DFT results

ωB97M-V//ωB97X-D3(BJ) gives the gas-phase dissociation PdH(acac)⁻ → Pd(acac) + H⁻ (acac: acetylacetonato) (remark: not checked against measurements) a ΔE_diss(0 K) of 3.11 eV.
ωB97M-V//ωB97X-D3(BJ) gives the gas-phase dissociation Si(GeH3)(OMe)3⁻ → Si(OMe)3⁻ + GeH3 (remark: not checked against measurements; the ion is at best metastable) a ΔE_diss(0 K) of 1.22 eV.
ωB97M-V//ωB97X-D3(BJ) predicts that the gas-phase dissociation La(OMe)2⁻ → La(OMe)⁻ + OCH3 (remark: not checked against measurements) has a ΔE_diss(0 K) of 4.84 eV.
ωB97M-V//ωB97X-D3(BJ) gives anion dissociation (CFI⁻ → CI + F⁻, gas phase) (remark: not checked against measurements) a ΔE_diss(0 K) of 3.28 eV.
ωB97M-V//ωB97X-D3(BJ) predicts that the dissociation of gaseous ZnCl(NH₂)⁺ into Zn(NH₂) and Cl⁺ (remark: not checked against measurements) has a ΔE_diss(0 K) of 8.20 eV.
ωB97M-V//ωB97X-D3(BJ) gives the gas-phase dissociation Al(PH3)⁺ → Al + PH3⁺ (remark: not checked against measurements) a ΔE_diss(0 K) of 4.91 eV.
ωB97M-V//ωB97X-D3(BJ) predicts that the gas-phase dissociation Ru(EtCp)Et(CO)2⁺ → RuEt(CO)2 + EtCp⁺ (remark: not checked against measurements; a ground state's spin is unsure) has a ΔE_diss(0 K) of 4.23 eV.
ωB97M-V//ωB97X-D3(BJ) gives anion dissociation (MoFCl₂⁻ → MoFCl + Cl⁻, gas phase) (remark: not checked against measurements) a ΔE_diss(0 K) of 2.61 eV.
ωB97M-V//ωB97X-D3(BJ) predicts that the gas-phase dissociation i-C3F7⁻ → CF3CF + CF3⁻ (parent molecule: heptafluoroisopropyl radical) (remark: not checked against measurements) has a ΔE_diss(0 K) of 4.48 eV.
ωB97M-V//ωB97X-D3(BJ) gives the unimolecular gas-phase decomposition of the rearranged NiHF monocation to NiF + H⁺ (remark: not checked against measurements) a ΔE_diss(0 K) of 8.28 eV.
ωB97M-V//ωB97X-D3(BJ) gives the fragmentation of gas-phase MnO(OH)⁺ to OH⁺ and neutral MnO (remark: not checked against measurements; spin-contaminated) a ΔE_diss(0 K) of 7.24 eV.
ωB97M-V//ωB97X-D3(BJ) gives the Al(OH)⁺ + F dissociation pathway of isolated AlF(OH)⁺ (remark: not checked against measurements) a ΔE_diss(0 K) of 5.65 eV.
ωB97M-V//ωB97X-D3(BJ) predicts that the gas-phase dissociation MoMeCl3⁻ → MoCl3⁻ + CH3 (remark: not checked against measurements) has a ΔE_diss(0 K) of 2.14 eV.
ωB97M-V//ωB97X-D3(BJ) predicts that the gas-phase dissociation acac⁺ (rearranged) → CH3CCHC(O)CH3⁺ + O (parent molecule: the neutral radical of the acetylacetonato ligand) (remark: not checked against measurements) has a ΔE_diss(0 K) of 4.61 eV.
ωB97M-V//ωB97X-D3(BJ) predicts that the gas-phase dissociation AlH3(OH2)⁻ (in loosely held pieces) → AlH2(OH2)⁻ (as loosely held pieces) + H (remark: not checked against measurements; the ion is at best metastable; a dipole-bound anion wouldn't show in this basis) has a ΔE_diss(0 K) of 2.68 eV.
ωB97M-V//ωB97X-D3(BJ) predicts that the gas-phase dissociation GaMe2Et⁺ → GaMe2⁺ + C2H5 (remark: not checked against measurements) has a ΔE_diss(0 K) of 0.80 eV.
ωB97M-V//ωB97X-D3(BJ) predicts that the gas-phase dissociation InMeCl⁺ → InCl + CH3⁺ (remark: not checked against measurements) has a ΔE_diss(0 K) of 3.42 eV.
ωB97M-V//ωB97X-D3(BJ) predicts that the gas-phase dissociation AlMe(OAc)⁺ → AlMe + OAc⁺ (rearranged) (remark: not checked against measurements) has a ΔE_diss(0 K) of 5.90 eV.
ωB97M-V//ωB97X-D3(BJ) gives the gas-phase reaction V(O)H₃⁻ → VH₃⁻ + O (remark: not checked against measurements; unsure, as CCSD(T) disagrees) a ΔE_diss(0 K) of 6.72 eV.
ωB97M-V//ωB97X-D3(BJ) predicts that SeH⁻ → H⁻ + Se (gas phase) (remark: not checked against measurements) has a ΔE_diss(0 K) of 4.51 eV.
ωB97M-V//ωB97X-D3(BJ) predicts that the gas-phase dissociation AlH(OMe)⁻ → AlH⁻ + OCH3 (remark: not checked against measurements) has a ΔE_diss(0 K) of 4.39 eV.
ωB97M-V//ωB97X-D3(BJ) predicts that the gas-phase dissociation NbF5(C2H4)⁺ (in loosely held pieces) → NbF4(C2H4) + F⁺ (remark: not checked against measurements; DFT may falsely share the charge between the ion's pieces) has a ΔE_diss(0 K) of 12.47 eV.
ωB97M-V//ωB97X-D3(BJ) predicts that the gas-phase dissociation HNO3⁻ (much stretched) → NO3⁻ + H (parent molecule: nitric acid) (remark: not checked against measurements) has a ΔE_diss(0 K) of 1.19 eV.
ωB97M-V//ωB97X-D3(BJ) predicts that anion dissociation (CrBr₂⁻ → CrBr + Br⁻, gas phase) (remark: not checked against measurements) has a ΔE_diss(0 K) of 2.61 eV.
ωB97M-V//ωB97X-D3(BJ) predicts that the gas-phase dissociation Ru(tBu-dad)⁻ → Ru + tBu-dad⁻ (tBu-dad: 1,4-di-tert-butyl-1,4-diazabutadiene) (remark: not checked against measurements; an atom's spin-orbit lowering may be too small) has a ΔE_diss(0 K) of 2.67 eV.
ωB97M-V//ωB97X-D3(BJ) predicts that the gas-phase dissociation AlH2Cl⁺ → AlH2⁺ + Cl (remark: not checked against measurements) has a ΔE_diss(0 K) of 1.45 eV.
ωB97M-V//ωB97X-D3(BJ) gives the gas-phase dissociation Si(NMe2)(OEt)⁺ → Si(OEt) + NMe2⁺ (remark: not checked against measurements; a ground state's spin is unsure; the ion is taken intact, though it has a lower isomer) a ΔE_diss(0 K) of 4.80 eV.
ωB97M-V//ωB97X-D3(BJ) predicts that the gas-phase dissociation GeEtCl⁻ → GeCl⁻ + C2H5 (remark: not checked against measurements) has a ΔE_diss(0 K) of 2.34 eV.
ωB97M-V//ωB97X-D3(BJ) gives TiF₂(OH)⁺ → TiF₂⁺ + OH (gas phase) (remark: not checked against measurements) a ΔE_diss(0 K) of 4.25 eV.
ωB97M-V//ωB97X-D3(BJ) predicts that the gas-phase dissociation SnCl2(NEt2)⁻ → SnCl(NEt2) + Cl⁻ (remark: not checked against measurements) has a ΔE_diss(0 K) of 1.75 eV.
ωB97M-V//ωB97X-D3(BJ) gives the dissociation of gaseous RhF₅⁺ into RhF₄ and F⁺ (remark: not checked against measurements) a ΔE_diss(0 K) of 5.83 eV.
ωB97M-V//ωB97X-D3(BJ) gives anion dissociation (C₃F₆⁻ → CF₃CFCF + F⁻, gas phase) (parent molecule: hexafluoropropene) (remark: not checked against measurements) a ΔE_diss(0 K) of 2.44 eV.